Calculated properties

underdense amorphous InGaZnO4 of density 5.53 g/cm³, Ga atom (with a share of the trapped electrons; neighbours O at 1.87 and 2.03 Å; nearest metal Zn at 2.53 Å; 3.81 Å from the defect) at interstitial H (charge -1; as a hydroxyl; nearest metals Ga at 2.2 Å, Zn at 2.4 Å, In at 2.7 Å, Ga at 2.8 Å and Zn at 2.9 Å); r²SCAN (remark: a learned potential made the glass; metals trap two of the electrons, and in HSE06 such forms are almost never as stable as charge +1; includes a lasting rearrangement of the glass); sphere-projected s population difference for the same atom (defective minus defect-free): 0.29